Computed values

MgZn5S2Se3Te in Pm / DFT (LDA) (remark: doubtful: it includes the strain energy of another functional's geometry) / E_mix (ref. Zn6S2Se3Te and Mg6S2Se3Te, both Pm): 20.43 meV/atom